DFT results

When atomic H adsorbed on Mo(110) precovered with 1.7 PhMe per nm² (1.75 nm² cell) is calculated with RPBE//rev-vdW-DF2 (remark: the same calculation in rev-vdW-DF2 missed its lab check on clean surfaces; the search may have missed a lower arrangement of the layer), the ΔE_f (vs. H2(g)) is -0.65 eV. When substitutional germanium (Ge_Ga) near the interface in an amorphous Al2O3-on-InGa3Zn2O8 stack, both layers amorphous (0.6 Å from interface 1 in a-InGa3Zn2O8, coordinated by 4 O) is calculated with HSE06 hybrid DFT (remark: one site in one model; one charge is only metastable; the glass itself may hold the carrier; this method missed its lab check), the (0/-1) charge transition level above the VBM of amorphous Al2O3 is 2.61 eV and the (0/-1) charge transition level below the CBM of amorphous Al2O3 is 2.83 eV.